First-principles data

Calculations on Sr3SbBr3 in Pm-3m with DFT (PBEsol) yield an average volume per atom of 36.6 A^3/atom.